DFT results

TaO₂(OH) (P1) by r2SCAN -> Bader partial charge averaged over Ta sites 3.07 e, Bader partial charge averaged over O sites -1.23 e, Bader partial charge averaged over H sites 0.63 e